CoYSi$_{2}$ in Cmcm by RPBE + Boltzmann transport (remark: the same calculation in r2SCAN missed its lab check) => a-axis electron mean free path at 295 K, ρλ/ρ$_{ph}$ 5.03 nm, λ$_{b}$ at 295 K, electron mean free path from (ρλ)_b/ρ$_{ph}$,b 4.13 nm, electron mean free path λ along c at 295 K, from the ρλ product and the phonon-limited resistivity 5.07 nm, current-weighted average electronic mean free path in the a direction at 295 K 5.59 nm, current-weighted electron mean free path along the b axis at 295 K 4.34 nm, λ$_{e}$ along c (current-weighted, T = 295 K) 5.51 nm
Ca2Pt2Cd in Immm by PBEsol + Boltzmann transport (remark: the same calculation in r2SCAN missed its lab check) => a-axis electron mean free path at 295 K, ρλ/ρ$_{ph}$ 13.0 nm, λ$_{b}$ at 295 K, electron mean free path from (ρλ)_b/ρ$_{ph}$,b 13.1 nm, electron mean free path λ along c at 295 K, from the ρλ product and the phonon-limited resistivity 15.4 nm, current-weighted average electronic mean free path in the a direction at 295 K 14.1 nm, current-weighted electron mean free path along the b axis at 295 K 14.0 nm, λ$_{e}$ along c (current-weighted, T = 295 K) 16.7 nm